According to HSE, chalcopyrite ZnGeP2 (space group I-42d) has a calculated min. direct gap of 2.02 eV. Experimentally, it has a smallest direct gap of 2.39 eV (300 K, reflectance spectra).

According to r2SCAN+U, Ni<sub>2</sub>Cu<sub>2</sub>O<sub>5</sub> (space group P3m1, trigonal) has an average volume per atom of 10.0 A^3/atom.

At the r2SCAN+rVV10 level, AuMnBa₂Te₂F₃ (space group P3̄m1, No. 164) shows an average volume per atom of 25.3 A^3/atom.

At the r2SCAN+rVV10 level, InMoO4(O2) (space group Imm2) shows a calculated electronic band gap of 0.80 eV.

At the r²SCAN level, RuIr11 (space group P-1) shows a shear modulus μ of 243 GPa and a modulus of elasticity of 600 GPa.

According to r²SCAN, InCu<sub>6</sub> (space group P3m1, trigonal) has a calculated electronic band gap of 0.00 eV.

According to r²SCAN, half-Heusler lithium zinc phosphide has a density of 3.69 g/cm³, a signed distance to the hull of all other phases (positive above) of -132 meV atom⁻¹ and a cohesive energy E<sub>c</sub> of 2.80 eV per atom.

According to r²SCAN, Mn<sub>2</sub>C (space group Pbcn, orthorhombic) has an E<sub>f</sub> of -0.05 eV per atom.